Ti/1T-ZrS₂ monolayer (single adatom) was studied in PBEsol (remark: the same calculation in r2SCAN+rVV10 missed its lab check on barriers; assumes that the spin changes freely along the path), where its activation energy for adatom hopping along the easiest direction equals 1.217 eV. The complex formed by Sc substituting for Al and B substituting for Al in wurtzite AlN (lowest-energy structure taken separately for each charge) was studied in HSE06 (remark: not checked against measurements), where its ΔE_f (q = 0) at a hydrostatic volume change ΔV/V_0 = -1.5% equals -71 meV, its ΔE_f (q = 0) at a hydrostatic volume change ΔV/V_0 = +1.5% equals 68 meV, its formation energy at -2% (001) biaxial strain relative to the unstrained crystal, q = 0 equals -66 meV, its formation energy at +2% (001) biaxial strain relative to the unstrained crystal, q = 0 equals 16 meV, its formation enthalpy change of the defect in charge state 0 with uniaxial loading along [100] to -1% strain, preferred orientation equals -20 meV and its formation enthalpy change of the defect in charge state 0 with uniaxial loading along [100] to +1% strain, preferred orientation equals -12 meV. Within harmonic transition-state theory on r²SCAN+rVV10//rev-vdW-DF2, the reaction Rh(hfac)(CO)2* → Rh(CO)2* + hfac* on Rh(211) precovered with 5.6 O per nm² (1.78 nm² cell, hfac: hexafluoroacetylacetonate) (remark: the same calculation in rev-vdW-DF2 missed its lab check on clean surfaces' barriers; the slab's lower magnetic state isn't used; may be too fast, as any rise to the separated fragments isn't counted; DFT didn't follow the whole path) is found to have a 200 °C forward rate constant, log10(k/s⁻¹) of 5.0, a 300 °C forward rate constant, log10(k/s⁻¹) of 6.5, a 400 °C forward rate constant, log10(k/s⁻¹) of 7.5 and a log10 γ (reaction probability per gas-phase collision with the surface, no blocking by the layer, 300 °C) of 0.0. an isolated Mn adatom at the A-type step (square microfacet) of Ru(0001) was studied in transition-state theory on r²SCAN+rVV10 with PBEsol's prefactor (remark: this method missed its lab check on barriers; the program warned about an electronic state; the slab's magnetism may be an artefact; the prefactor is assumed, and may be tenfold off), where its frequency per pathway of exchange descent at the step edge at 25 °C equals 0.014 s⁻¹, its frequency per pathway of exchange descent at the step edge at 100 °C equals 10 s⁻¹, its frequency per pathway of exchange descent at the step edge at 250 °C equals 19000 s⁻¹ and its frequency per pathway of exchange descent at the step edge at 400 °C equals 1.2e+06 s⁻¹. Within HSE06 ΔSCF on r²SCAN geometries, the complex formed by Na substituting for Zn and Na substituting for Zn in cubic ZnS (charge 0, atom: Na with 6 S at 2.59 to 3.24 Å and 3 Zn at 2.90 to 3.00 Å, part of the defect) (remark: such values missed their lab check, which had only other elements) is found to have a Na 1s XPS chemical shift vs. Na on the Zn site (q = -1) of 1.58 eV. Within harmonic transition-state theory on RPBE//rev-vdW-DF2, the reaction SiCl₂N(C(CH₃)(NCH₃))(CH₃)* → SiClN(C(CH₃)(NCH₃))(CH₃)* + Cl* on Ni/Si-terminated NiSi(010) (axes b < a < c) is found to have a 200 °C forward rate constant, log10(k/s⁻¹) of 11.0, a 300 °C forward rate constant, log10(k/s⁻¹) of 11.3, a 400 °C forward rate constant, log10(k/s⁻¹) of 11.5 and a log10 of the backward rate constant in site⁻¹ s⁻¹ at 300 °C and unit coverages of 6.6. Within r²SCAN ΔSCF on r²SCAN+rVV10 geometries, a Si atom (bonded to O and 3 C) of intact adsorbed SiMe3(OMe) on clean C54 TiSi₂(001) surface (adsorbate coverage of 0.64 per nm²) (remark: its lab check passed, but had no case like this; the thin slab distorts; the surface is metastable, as it has a lower form; at best metastable, as a reacted form is lower; a bond of the surface opens) is found to have a Si 2p3/2 initial-state shift vs. the substrate line of 1.26 eV. The ligand transfer F* + CCl4 → Cl* + CFCl3, which hands Cl to a top La atom (originally bonded to 9 F) on (0001) LaF₃ surface (1.33 nm² supercell) was studied in RPBE//r²SCAN+rVV10 (remark: r2SCAN+rVV10 missed its lab check on barriers; a lower path may exist; other bonds change too), where its intrinsic barrier from the adsorbed state equals 1.66 eV, its energy of the TS referenced to the separated reactants equals 1.95 eV, its energy barrier of the back reaction from the adsorbed products equals 1.85 eV and its max_(i<j) (E_j − E_i) along the reaction path, including desorption equals 1.95 eV. The reaction S-S + NH3 → S-NH2 + H-S of one molecule with one S-S bond in a-GeS₂ (lowest among the bonds of this kind examined) was studied in r²SCAN+rVV10 (remark: barely checked against measurements; a learned potential made the glass; probably about 0.2 eV too low, to judge by coupled cluster on molecules), where its transition-state energy relative to the gas-phase molecule and pristine glass equals 0.43 eV. The reaction Si-H + HCl → Si-Cl + H2 of one molecule with one Si-H bond in silicon-rich hydrogenated amorphous silicon nitride (SiN:H) with 13% H (modelled as Si52N56H16) (at one 1.49 Å bond picked as typical, with the attacked Si bonded to 1 H, 1 N and 2 Si, and the leaving H to 1 Si, in the product) was studied in r²SCAN+rVV10 (remark: the glass is a bond-switching model), where its QTAIM charge of the attacked Si center equals 1.20 e and its q_Bader(Cl of the molecule) equals -0.77 e. Within PBEsol, randomly placed Sb atoms on W sites in W [Im-3m] (12.0 per 100 lattice sites) is found to have a typical nearest-neighbor distance d(Sb–Sb) of 3.11 Å, a typical distance d(Sb–W) to the closest W atom of 2.73 Å and a typical nearest-neighbor distance d(W–W) of 2.68 Å. Within r²SCAN ΔSCF on r²SCAN+rVV10 geometries, a surface O atom (bonded to 2 Hf, and to Zn of the adsorbate; level with the adsorbate-free surface's top heavy atom; one of 2 alike) beside intact adsorbed ZnEt2 on bare monoclinic HfO2(001) (coverage 0.95 per nm²) (remark: its lab check passed, but had no case like this; the surface is metastable, as it has a lower form) is found to have a BE(O 1s) relative to E_vac of the surface prior to adsorption (single-line experimental calibration) of 535.36 eV, an O 1s chemical shift referenced to the substrate's own O 1s line of -0.68 eV, an O 1s initial-state shift vs. the substrate line of -0.64 eV and an O 1s final-state shift vs. the substrate line of -0.04 eV.